DFT results

calcium ruthenium oxide (Ca2Ru2O7) (space group No. 141), Ta_Ru defect, 1 of 8 replaced by r2SCAN -> cell length a 7.209 Å, c 10.21 Å, average nearest-neighbor distance at the 6-coordinate dopant site 1.980 Å, change in average atomic volume 1.124 %